We ran PBE on MgSnN2 [#156] (-3% equibiaxial strain in (0001)) and found that its average volume per atom is 13.8 Å³/atom.